DFT-PBEsol predicts that tetragonal AgAl in #141 has a density of states within about 0.2 eV of the Fermi energy of 0.352 states/eV per atom, an average Fermi velocity of 10.08 10⁵ m/s, a Voigt–Reuss–Hill shear modulus of 13.79 GPa, an aggregate Young's modulus Y (VRH) of 39.61 GPa, a stiffness matrix element C11 of 135.1 GPa and a stiffness matrix element C12 of 94.45 GPa.
DFT-PBEsol predicts that trigonal Ag₃In in #164 has a density of states within about 0.2 eV of the Fermi energy of 0.299 states/eV per atom, an average Fermi velocity of 10.70 10⁵ m/s, a free-carrier plasma energy averaged over all directions of 8.178 eV, an in-plane Drude plasma frequency of 8.147 eV, a ħω_p,c of 8.239 eV and an orientation-averaged ρλ product of 9.576 10⁻¹⁶ Ω m².
DFT (LDA) predicts that Pd (under 15 GPa pressure) has a density of states within about 0.2 eV of the Fermi energy of 1.958 states/eV per atom and an average Fermi velocity of 3.217 10⁵ m/s.
DFT-PBE predicts that L12 Al₃Sc (under 5 GPa pressure) has a density of states within about 0.2 eV of the Fermi energy of 0.302 states/eV per atom and an average Fermi velocity of 7.794 10⁵ m/s.